| Formula | Space group | System | Functional | Result |
|---|---|---|---|---|
| Zn2Pt3Mg3 | Immm | +1% biaxial strain in the (001) plane | TASK | electronic density of states near the Fermi level (within about 0.2 eV) 0.226 states/eV per atom |
| NbTaPb4Li6N8 | C2 | - | PBEsol | directional harmonic mean hole mass ⟨1/m_h*⟩⁻¹ 0.873 m₀; median of the energy distribution of optical transitions 4.457 eV |
| WAs | P4/nmm | on the lattice of WSi | PBEsol | bulk modulus 335 GPa |
| TiCoPtAl | I-4m2 | - | HSE06 | heat of formation -0.8 eV per atom |